Formula, Space group, Functional, K_0 [GPa]
IrAlO₄, "I4₁md, no. 109", HSE06 hybrid DFT, 266
ZnAlBiS, R3m, GGA-PBEsol, 50
RbBe₂F₅, "C2, no. 5", PET-MAD-S 1.6+D3(BJ) (machine-learned potential), 24
Pd4In3GaSn4, P-43m, GGA-PBEsol, 93
ScRuZn₂, "I4/mmm, no. 139", PET-OMAD-S (machine-learned potential), 132
LiCa₂SbO, "P4/mmm, no. 123", MACE-MPA-0 (machine-learned potential), 57
CaLaPd6Au4, Immm, MACE-MPA-0 (machine-learned potential), 108
AgHg₂InSeS₃, "Cm, no. 8", GGA-PBEsol, 58